Compound	Space group	Method	Unscreened Drude ħω_p [eV]	Minimum unscreened ħω_p over polarizations [eV]	Lowest bulk plasmon energy [eV]	Width of the transparent window on the high-energy side of the plasmon [eV]	Solar energy absorption of an opaque layer [%]	Light transmittance τv of a 10 nm layer [%]
Fr3Ag2Br7	I4/mmm	r2SCAN+rVV10	2.23	0.21	1.79	0.00	71	94